| crystal | system | theory | remark | A$_{iso}$(²⁹Si) [MHz] | ²⁹Si dipolar hyperfine coupling T (A∥ = a$_{iso}$ + 2T) [MHz] |
|---|---|---|---|---|---|
| low quartz (SiO$_{2}$) | Na at an interstitial site paired with a substitutional S impurity at the O site, charge 0, spin 1/2, about C1 symmetry, nucleus: Si with 4 O at 1.59 to 1.62 Å, 3.14 Å from the atom with the most spin | DD-PBE0 on HSE06 geometries | the isotropic part lacks core polarization | -41.0 | -2.73 |